The (100) surface of CdHgZnS3 [P21] (18.1 Å film) was studied in r2SCAN+D3(BJ), where its ionization potential (IP) equals 6.1 eV.

Within r2SCAN, the (10-10) surface of CdZn2S2Se [P63mc] (3.4 Å film) is found to have an ionization potential (IP) of 5.9 eV.

a 1T-Li2NiO2(0001) slab (4.9 Å film) was studied in WC, where its ionization potential (IP) equals 2.4 eV.

a Ga4AlAs4Sb(11-20) slab [R3m, rhombohedral] (8.1 Å film) was studied in HSE06, where its ionization potential (IP) equals 5.3 eV.

Within HSE06, Sb substituting for Se in a sheet of MoSSe (1 in 12) (remark: doubtful) is found to have an ionization potential (IP) of 5.8 eV.

Within PBEsol, a Ba2ThS6(100) slab [P42/nmc, tetragonal] (10.9 Å film) is found to have an ionization potential (IP) of 4.4 eV.

The (100) surface of Pb4SnS5 [I4/m] (13.9 Å film) was studied in HISS+SOC, where its ionization potential (IP) equals 4.6 eV.

Within EV93, a (10-10)-oriented surface of Al2O3 (alumina) [P63/mmc, hexagonal] (10.5 Å film) is found to have an ionization potential (IP) of 5.6 eV.